At the ωB97M-V//ωB97X-D3(BJ) level, the gas-phase dissociation AlCl(NH2)2⁻ → Al(NH2)2⁻ + Cl (remark: not checked against measurements; the ion is at best metastable) shows an energy of dissociation at 0 K of 4.11 eV. According to unimolecular rate theory on PBE0-D3(BJ), gaseous ScCl3 (10 Pa in 100 Pa of N2) (remark: the same calculation in ωB97M-V missed its lab check on main-group rates; the vapour is mostly oligomers, which may decompose faster; faster routes may be missing) has a log10(k_max / s⁻¹) for total one-step unimolecular decomposition via monomers at 100 °C, with k_max an upper bound of -61.5, a log10(k_max / s⁻¹) for total one-step unimolecular decomposition via monomers at 200 °C, with k_max an upper bound of -44.3, a log10(k_max / s⁻¹) for total one-step unimolecular decomposition via monomers at 300 °C, with k_max an upper bound of -33.3 and a log10(k_max / s⁻¹) for total one-step unimolecular decomposition via monomers at 400 °C, with k_max an upper bound of -25.5. According to r2SCAN+rVV10, a 6-atom Sb cluster on monolayer WS2 (lowest heaped or upright form) has a shortest Sb-Sb distance in the cluster of 2.85 Å, a distance to the nearest surface S atom of 3.63 Å, a Bader net charge on the supported cluster (positive = electron-deficient) of 0.13 e, a sum of the Hirshfeld spin moments of the cluster atoms of 0.0 μB and a cluster adhesion energy referenced to the unrelaxed gas-phase cluster in its supported shape (positive means bound) of 0.84 eV. According to transition-state theory on r2SCAN+rVV10, the reaction H* + H* → H2(g) (recombinative desorption) at neighbouring atoms of two dimers in one row (Si-H and Si-H) on otherwise clean Si(001)-2×1, with one Sb atom as the first atom's partner in its dimer (2.36 nm² cell) (remark: this method missed its lab check on barriers; a bare dimer is flat rather than buckled in some state) has a log10 of the rate constant in s⁻¹ at 400 °C of -2.7, a log10 of the rate constant in s⁻¹ at 600 °C of 1.1, a log10 of the rate constant in s⁻¹ at 800 °C of 3.6 and a log10 of the rate constant in s⁻¹ at 1000 °C of 5.2. According to HSE06 ΔSCF on r2SCAN geometries, a defect pair of F incorporated on the O sublattice and C incorporated on the O sublattice in beta-Ga2O3 in C2/m (charge -1, on the O site with 4 Ga at 1.87 to 2.07 Å and the O site with 3 Ga at 1.84 to 1.94 Å, atom: C with 4 Ga at 1.89 to 1.94 Å, part of the defect) (remark: such values missed their lab check) has a C 1s BE shift referenced to the C_i defect with charge +4 of -11.81 eV. According to optB88-vdW//rev-vdW-DF2, the reaction TiNCl3* → TiCl3* + N* on N/Ti-terminated TiN(100) (remark: this method puts whole depositions too far uphill) has a reaction energy with each species adsorbed separately of 2.57 eV. At the r²SCAN level, an O atom (bonded to 2 In and 1 Ga; 3.60 Å from the defect) at an O vacancy holding one H (charge +1; as H on metal; the missing O was bonded to 3 In; nearest metals In at 2.1 Å, In at 2.2 Å, In at 2.3 Å, In at 3.5 Å and In at 3.8 Å) in amorphous In-Ga-Zn oxide (In:Ga:Zn = 10:1:1) (remark: such values missed their lab check; a learned potential made the glass) shows an oxygen-17 quadrupolar coupling C_Q of 5.47 MHz and an EFG asymmetry parameter η of 0.69. According to r2SCAN+rVV10, the reaction O-H* + Ru(C6H6)(chd) → O-Ru(chd)(C6H6·H)* (Ru(C6H6)(chd) = (benzene)(1,3-cyclohexadiene)ruthenium) on amorphous Al2O3 with 7.2 OH per nm² (1.11 nm² cell) (remark: not checked against measurements; one patch of a glass that a learned potential made; the slab has a lower form) has an energy of the adsorbed products relative to the separated reactants, with surface annealing of -0.21 eV.